Calculated properties

r2SCAN+U run on La3CuO6 [P2/m] finished: bulk elastic modulus = 128 GPa
r2SCAN+rVV10 run on Hg1 Na4 Te2 [P4/mmm] finished: formation energy per atom = -0.90 eV per atom
r²SCAN run on BeGe20Si10N40 [Pm], (100) surface (remark: may be polar) finished: surface energy σ = 1.84 J/m^2
r²SCAN run on C1 N2 Re5 [P63/mmc] finished: magnetic moment per atom = 0.00 μB per atom